Calculated properties

PET-MAD-S 1.6 (machine-learned potential) predicts that InBNSb (space group P3m1, No. 156) ((0001) in-plane biaxial strain of +2.4%) has an energy relative to the unstrained cell of 13.49 meV/atom and a mean in-plane stress, positive in tension of 4.933 GPa.
PET-OMat-S+D3(BJ) (machine-learned potential) predicts that Sc6InAlN8 (space group Pmmm, No. 47) (ε = +1.5% along [100], all other strain components zero) has an energy relative to the unstrained cell of 3.142 meV/atom and a uniaxial stress, positive in tension of 5.997 GPa.
r²SCAN predicts that Ba3ZrTi2O9 (space group P4/mmm, No. 123) (+1.5% shear deformation between [110] and [001]) has an energy relative to the unstrained cell of 1.066 meV/atom and a shear stress of 1.691 GPa.
PBE+D3(BJ) gives Bi4Te3SSe2 (space group Pm, No. 6) ([001] axis strained uniaxially by -1%) an energy relative to the unstrained cell of 0.313 meV/atom and a uniaxial stress, positive in tension of -0.318 GPa.